1. orthorhombic Zn2Ga2O5 [#63]: DFT-HSE06 calculated minimum direct band gap 2.84 eV, calculated band gap in the presence of spin-orbit coupling 2.84 eV
2. cubic Sc4Co7Ge6 [#229]: DFT-r2SCAN ΔHf -0.54 eV/atom
3. bcc Tb, (310) surface: DFT-r2SCAN (remark: perhaps lowered by a distortion) surface energy 0.88 J/m2
4. tetragonal spinel LiZnNbO4 [P4322], gap: own, wavelength: 589, thickness: 500: r²SCAN with independent particles and r²SCANh's gap difference in optical absorption threshold between polarizations 0.02 eV, α(589 nm) 0.00 per μm, theoretical maximum solar cell efficiency for a film 500 nm thick 0.0 %, ion-clamped dielectric constant within the independent-particle approximation (IPA) 4.21, constringence 28.9